Compound & Symmetry & Theory & Magnetic moment [μB per atom] \\
\hline
Li2CdGeO4 & Pmn21 & r2SCAN & 0.00 \\
trigonal Mg$_2$P$_2$Se$_6$ & P$\bar{3}$1m, #162 & r2SCAN+rVV10 & 0.00 \\
hexagonal molybdenum sulfide selenide & P$\bar{6}$m2, #187 & HSE06+D3 & 0.00 \\
rock-salt nickel hydride & - & r2SCAN & 0.00 \\
rhombohedral PSeSnY & R3m, #160 & r2SCAN+rVV10 & 0.00 \\
β-boron oxide & - & r2SCAN & 0.00 \\
Pd2ZnAl & Fm-3m & r2SCAN & 0.00 \\
cubic PbTl$_3$ & Pm$\bar{3}$m, #221 & r2SCAN & 0.00 \\